Computed values

When InSrLiO3 in P21/m is calculated with r²SCAN, the effective mass of electrons along the crystallographic b axis is 0.34 m₀, the electron effective mass at 2° from the normal to the bc plane is 0.36 m₀ and the electron mass 2° off the c-axis is 0.46 m₀. When MgBa2 in I4/mmm is calculated with r²SCAN, the mean Bader charge on barium atoms is 0.68 e and the mean Bader charge on magnesium atoms is -1.36 e. We ran HSE on C13H7Cl2FO2 in P21 and found that its calculated band gap E_g is 3.7 eV. When Zn2Ca3Ba in C2/m is calculated with r²SCAN, the calculated band gap E_g is 0.0 eV. We ran r²SCAN on Ir6RuFe in P4/mmm and found that its shear modulus of elasticity is 208 GPa, its modulus of elasticity is 518 GPa, its Poisson ratio is 0.24, its ρ_calc is 19.5 g/cm^3, its bulk modulus (K) is 335 GPa and its A_U is 0.25. We ran r²SCAN on CoZr5Sb3 in P63/mcm and found that its average volume per atom is 21 Å^3/atom. We ran r²SCAN on Bi2SnPd9 in P4/mmm and found that its shear modulus of elasticity is 38.6 GPa, its modulus of elasticity is 107 GPa, its Poisson ratio is 0.38, its ρ_calc is 12.3 g/cm^3, its bulk modulus (K) is 147 GPa and its A_U is 0.16. We ran r²SCAN on TaKS5 in P21/c and found that its average Bader volume of K is 22.0 Å^3, its average Bader volume of Ta is 11.5 Å^3 and its average Bader volume of S is 26.8 Å^3.